With r2SCAN on r2SCAN+rVV10 geometries, we obtain for a B atom (bonded to 3 Cl, and to O of the surface) of intact adsorbed BCl3 on β-Si3N4 (0001) facet functionalized with OH at 6.0/nm² and NH at 6.0/nm² (coverage 0.67 per nm²) (remark: the surface is metastable, as it has a lower form; a bond of the surface opens) a Bader charge of B (ground state) of 2.14 e, a Bader charge of B (with the core hole, counting its charge) of 1.03 e and an adsorbate's gain of Bader electrons with the core hole (which overstates the charge transfer) of 0.39.
Calculations on Mn incorporated on the Al sublattice in cubic ordered Ga0.75Al0.25P in P-43m, cubic (an ordered alloy) with DFT-HSE06 (remark: a charge may not be stable; this method missed its lab check) yield a highest stable charge of 1 e.